* the reaction AlH(iPr-amd)* → AlH* + iPr-amd* on Al/Cu-terminated η2-CuAl(001) (axes b < c < a), iPr-amd: N,N'-diisopropylacetamidinate: rev-vdW-DF2 (remark: the barrier may be far too high, as the path may not begin at the reactant's lowest pose) Al-N separation at the saddle point for the dissociating bond 2.54 angstrom, ν_imag of the transition state (magnitude, slab frozen) 81 cm⁻¹, Bader charge on the adsorbate in the transition state (net) -0.95 e, zero-point energy correction to the forward activation energy 0.01 eV
* the reaction Al(N(CH3)2)2(Cp)* → Al(N(CH3)2)(Cp)* + N(CH3)2* on Al/Ru-terminated RuAl(110): rev-vdW-DF2 Al-N separation at the saddle point for the dissociating bond 2.49 angstrom, ν_imag of the transition state (magnitude, slab frozen) 304 cm⁻¹, Bader charge on the adsorbate in the transition state (net) -0.30 e, zero-point energy correction to the forward activation energy -0.06 eV